crystal  functional  shear modulus [GPa]  Young's modulus [GPa]
chalcopyrite-ordered GaSb0.5As0.5  r2SCAN+rVV10  41  101